compound; space group; system; theory; result
Cs1 Ga1 S4 Sn1; P2/c, No. 13; -; r²SCAN+rVV10 with independent particles and HSE06's gap, at long wavelengths; "Δn(ω→0) in the IPA 0.012; long-wavelength refractive index (IPA) 2.08"
H2 S1 Th1; Pmmn, No. 59; -; r²SCAN; "elastic shear modulus 47 GPa; Young modulus 117 GPa"
B1 Ba1 H1 O3 Zn1; P-6, No. 174; -; HSE; "calculated smallest valence-to-conduction band separation at the same k-point 5.08 eV; density 4.69 g/cm^3; signed distance to the hull of all other phases (positive above) 57 meV/atom"
Fe4AlSi3; P4/mmm; -; r²SCAN; incompressibility 255 GPa
Al1 La1 N2; P3121, No. 152; -; HSE06, of the electrons alone, at long wavelengths; "optical anisotropy Δn 0.059; refractive index 2.409"
Be1 O5 Si2; P2/c, No. 13; -; r²SCAN; "density 2.60 g/cm^3; cohesion energy 6.40 eV/atom"
LaWN3; R3c; temperature: 600, bands: hse06, carriers: holes, doping: 19; AMSET without the carriers' screening of phonons (r²SCAN's bands fitted to HSE06's, with spin-orbit coupling); "p-type Seebeck coefficient S (10¹⁹ cm⁻³, 600 K, AMSET) 491 uV/K; maximum p-type power factor at 600 K from AMSET 14.1 μW/(cm K²); peak thermoelectric power factor (PF) for holes along the most favorable axis calculated with AMSET at 600 K 15.2 μW/(cm K²); best-to-worst-axis S²σ ratio at 600 K from AMSET, at the hole concentration that maximises the best-axis S²σ 1.1; peak p-type ZT at 600 K with an assumed lattice thermal conductivity 0.56"
(0 1 0)-oriented Cs2 Li2 O4 Ti1 surface; P-1, No. 2; -; r²SCAN; surface energy γ 0.32 J m⁻²
Be4 Hg1 I10; P1, No. 1; -; r²SCAN; incompressibility 4 GPa
Ca1 F18 N1 O1 P3; P1, No. 1; -; r²SCAN+rVV10; "density 2.52 g/cm^3; cohesion energy 4.27 eV/atom"
Br2 Cs1 Ga1 S1; P-1, No. 2; -; HSE; average volume per atom 39.9 A^3/atom
ZrAsTe; Immm; -; r²SCAN; average volume per atom 24.1 A^3/atom